Simulation summary

- O hopping along O-Si⁴⁺-O in amorphous SiO2, model B (around 1: Si-O-Si 117° and 130°): r²SCAN (VASP, relaxed, force limit: 0.01) energy after the jump minus energy before -0.08 eV